First-principles data

Crystal & Space group & System & Theory & Remark & Result \\
\hline
Ru-Ti compound RuTi & Pm-3m & N$_{i}$, NH$_{3}$ and H$_{2}$ partial pressures of 1 bar each, compound formation neglected & r2SCAN+rVV10 on rescaled r2SCAN geometries & not checked against measurements; beyond the dilute limit, so only a formal value & log10 of the solubility in N atoms per host atom (400 °C) -1.4; log10 of the solubility in N atoms per host atom (800 °C) -0.1 \\
ruthenium dioxide & P4$_{2}$/mnm & N$_{i}$, N pushes one O aside and takes its lattice position, NH$_{3}$/H$_{2}$ atmosphere at 1 bar of each gas, barring compound formation & RPBE on rescaled r2SCAN geometries & not checked against measurements; run without spin, though r2SCAN would give the crystal moments & log10 of the solubility in N atoms per host atom (100 °C) -61.3; log10 of the solubility in N atoms per host atom (400 °C) -33.2; log10 of the solubility in N atoms per host atom (800 °C) -20.0 \\